Compound	Case	Theory	Remark	Oxygen-17 quadrupolar coupling C_Q [MHz]
amorphous InGaZnO4 of low density (5.53 g/cm³)	O atom (bonded to 2 Ga and 1 Zn at 1.86 to 1.96 Å), defect-free, quenched sample 6	r2SCAN with semicore states	such values missed their lab check; a learned potential made the glass	6.18